DFT results

formula	symmetry	system	theory	E_surf [J/m²]
beta-iron disilicide	-	(101) surface, no spin	DFT (r2SCAN)	1.95
chalcopyrite As2BeGe	-	(102) surface	r2SCAN+rVV10	1.12
B2 CaCd	-	(211) surface	DFT (r2SCAN)	0.77
Ge2MnNi3	P21/m	(201) surface	DFT (r2SCAN)	1.37
Ca2Hg	Pnma	(210) surface	DFT (r2SCAN)	0.60
ScFeGe	P-62m	(20-21) surface	DFT (r2SCAN)	1.60
LaN2Y	P4/mmm	(110) surface	DFT (r2SCAN)	0.67
FeMn3Si4	R3	(3-1-21) surface	DFT (r2SCAN)	1.89
GaNO2Zn2	P63mc	(21-30) surface	r2SCAN+rVV10	1.68
NiO4Te	P21/c	(11-1) surface	DFT (r2SCAN)	1.03
Zn3Al2S6	R3	(11-23) surface	DFT (r2SCAN)	0.63
VAs2 (vanadium diarsenide)	C2/m	(40-1) surface	DFT (r2SCAN)	1.23